First-principles data

SiH2Cl2(a) → SiHCl2(a) + H(a) on Si-terminated TaSi2(10-12) predosed to a coverage of 15.7 F atoms/nm², in-plane cell area 1.53 nm² | RPBE//rev-vdW-DF2 (remark: the layer has a lower arrangement that the search missed; the surface itself rearranges; counts from the reactant's rearranged layer; the search may have missed a lower arrangement of the layer; may include a further rebuilding of the surface; it binds differently on the clean surface) | transition-state energy relative to that on the clean surface, both referenced to the gas phase 2.50 eV
reaction Ru(PhEt)(chd)* → Ru(chd)* + PhEt* on Ru(0001) precovered with 3.8 NH per nm², 1.59 nm² cell, PhEt: ethylbenzene, chd: 1,3-cyclohexadiene | optB88-vdW//rev-vdW-DF2 (remark: the same calculation in rev-vdW-DF2 missed its lab check on clean surfaces' barriers; the clean surface's value is doubtful) | transition-state energy relative to that on the clean surface, both referenced to the gas phase 0.38 eV